| Formula | Space group | System | Theory | Remark | Result |
|---|---|---|---|---|---|
| C3NNb6 | R3, rhombohedral | neutral carbon-on-nitrogen antisite defect (C(N)), 40-atom cell | r2SCAN+D3(BJ) | - | density of states within about 0.4 eV of the Fermi level 0.422 states/eV per atom |
| Sr2Au3Zn4Al | C222 | Ag substituting for Au (5-fold site), 1 in 9 | GGA-PBEsol | - | density of states within about 0.4 eV of the Fermi level 0.441 states/eV per atom |
| TaTi | P4/mmm, tetragonal | neutral tantalum vacancy (V(Ta)) (14-fold site), 32-atom cell | GGA-PBEsol | - | density of states within about 0.4 eV of the Fermi level 1.514 states/eV per atom |
| Sn2GeSi | P63mc | - | mBEEF | - | density of states within about 0.4 eV of the Fermi level 0.198 states/eV per atom |
| Al3Ru4Ti | I4/mmm, tetragonal | - | mBEEF | - | density of states within about 0.4 eV of the Fermi level 0.662 states/eV per atom |
| Hf5N4 | R-3m, rhombohedral | tantalum-for-hafnium substitution (Ta(Hf)) (site 1 of 3), 1 in 20 | rev-vdW-DF2 | doubtful: the average over energy may be far from the value at the Fermi level itself, and can even change the other way | density of states within about 0.4 eV of the Fermi level 0.417 states/eV per atom |
| SrLa2Sn2 | P4/mbm | Sb substituting for Sn, 1 in 12 | vdW-DF-cx | - | density of states within about 0.4 eV of the Fermi level 0.817 states/eV per atom |
| Sc4As3Te | Cmmm | - | GGA-PBEsol | - | density of states within about 0.4 eV of the Fermi level 0.295 states/eV per atom |
| D022 tantalum trialuminide | - | lithium-for-aluminum substitution (Li(Al)) (site 1 of 2), 1 in 27 | rev-vdW-DF2 | - | density of states within about 0.4 eV of the Fermi level 0.246 states/eV per atom |
| Nb6C5N | P-31m | - | r²SCAN | - | density of states within about 0.4 eV of the Fermi level 0.398 states/eV per atom |
| HfNi6Si4 | P-6m2, hexagonal | - | r2SCAN+rVV10 | doubtful: the average over energy may be far from the value at the Fermi level itself, and can even change the other way | density of states within about 0.4 eV of the Fermi level 0.454 states/eV per atom |
| PtPdNi2Si2 | P4mm | Cu substituting for Ni, 1 in 8 | r2SCAN+rVV10 | - | density of states within about 0.4 eV of the Fermi level 0.258 states/eV per atom |
| Sr2Zn3Ga4Si | P-4m2 | neutral Ga vacancy (site 1 of 3), 30-atom cell | LDA | - | density of states within about 0.4 eV of the Fermi level 0.336 states/eV per atom |
| AsCu4Sb3Sr2 | P-4m2, tetragonal | neutral arsenic-on-antimony antisite defect (As(Sb)) (4-fold site), 30-atom cell | r²SCAN | - | density of states within about 0.4 eV of the Fermi level 0.311 states/eV per atom |
| Ba4O12Ru3Ta | R-3m, rhombohedral | neutral oxygen vacancy (V(O)) (next to 2 Ru), 40-atom cell | r2SCAN+D3(BJ) | - | density of states within about 0.4 eV of the Fermi level 0.277 states/eV per atom; spin polarisation near the Fermi level -68.18 %; net spin moment of the cell 5.998 μB; largest spin moment on one atom 1.115 μB |
| Pd2Ta | Immm, orthorhombic | cadmium-for-tantalum substitution (Cd(Ta)), 1 in 9 | GGA-PBEsol | - | density of states within about 0.4 eV of the Fermi level 0.585 states/eV per atom |
| Zr4NbAu3 | P4/mmm | - | r2SCAN+D3(BJ)+SOC | - | density of states within about 0.4 eV of the Fermi level 1.040 states/eV per atom |
| NiRhScY | F-43m, cubic | zirconium-for-scandium substitution (Zr(Sc)), 1 in 8 | HSE | - | density of states within about 0.4 eV of the Fermi level 0.504 states/eV per atom |
| Mg3Rh4V | R-3m, rhombohedral | iron-for-rhodium substitution (Fe(Rh)) (next to 7 Mg, 6 Rh and 1 V), 1 in 16 | HSEsol | - | density of states within about 0.4 eV of the Fermi level 0.350 states/eV per atom |
| CoMg4 | C2/c, monoclinic | iron-for-cobalt substitution (Fe(Co)), 1 in 6 | HSEsol | - | density of states within about 0.4 eV of the Fermi level 0.325 states/eV per atom; spin polarisation near the Fermi level -10.55 %; net spin moment of the cell 9.778 μB; largest spin moment on one atom 2.781 μB |
| Mg9Si5 | P63/m, hexagonal | iridium-for-silicon substitution (Ir(Si)) (site 1 of 3), 1 in 10 | r²SCAN | - | density of states within about 0.4 eV of the Fermi level 0.261 states/eV per atom |
| RhTaZn2 | P4mm, tetragonal | neutral zinc-on-rhodium antisite defect (Zn(Rh)), 32-atom cell | GGA-PBEsol | - | density of states within about 0.4 eV of the Fermi level 0.491 states/eV per atom |
| CoMo6Ti | C2/m, monoclinic | neutral molybdenum vacancy (V(Mo)) (next to 3 Co, 10 Mo and 1 Ti), 24-atom cell | r2SCAN+rVV10 | doubtful: the average over energy may be far from the value at the Fermi level itself, and can even change the other way | density of states within about 0.4 eV of the Fermi level 0.764 states/eV per atom |
| Bi4SeY5 | I4/m, tetragonal | neutral yttrium vacancy (V(Y)) (next to 5 Bi and 1 Se), 30-atom cell | HSE | - | density of states within about 0.4 eV of the Fermi level 0.120 states/eV per atom |
| Cd2SeTe | P4/nmm, tetragonal | gallium-for-cadmium substitution (Ga(Cd)) (next to 1 Se and 5 Te), 6.25% Ga | LDA | - | density of states within about 0.4 eV of the Fermi level 0.274 states/eV per atom |
| WAlN2 | P3m1 | neutral N interstitial, 32-atom cell | GGA-PBEsol | - | density of states within about 0.4 eV of the Fermi level 0.228 states/eV per atom |
| Co3Cu3S8 | R-3m, rhombohedral | neutral copper-on-cobalt antisite defect (Cu(Co)), 28-atom cell | rVV10 | - | density of states within about 0.4 eV of the Fermi level 0.648 states/eV per atom |
| T′-phase lanthanum cuprate | - | titanium-for-copper substitution (Ti(Cu)), 1 in 5 | r²SCAN | - | density of states within about 0.4 eV of the Fermi level 0.111 states/eV per atom; spin polarisation near the Fermi level 9.90 %; net spin moment of the cell 1.958 μB; largest spin moment on one atom 0.553 μB |
| Cu9NiPt2 | P-3m1, trigonal | palladium-for-platinum substitution (Pd(Pt)), 1 in 6 | optB88-vdW | - | density of states within about 0.4 eV of the Fermi level 0.528 states/eV per atom |
| Al5GaLa2 | Amm2, orthorhombic | lead-for-gallium substitution (Pb(Ga)), 1 in 4 | HSE | - | density of states within about 0.4 eV of the Fermi level 0.258 states/eV per atom |
| Si8Ti3W | C222, orthorhombic | neutral silicon vacancy (V(Si)) (next to 5 Si, 4 Ti and 1 W), 24-atom cell | HSE12s+SOC | - | density of states within about 0.4 eV of the Fermi level 0.288 states/eV per atom |
| Au3Cu5Sn8 | P-3m1, trigonal | neutral interstitial hydrogen atom (H(i)), 48-atom cell | LDA | - | density of states within about 0.4 eV of the Fermi level 0.341 states/eV per atom |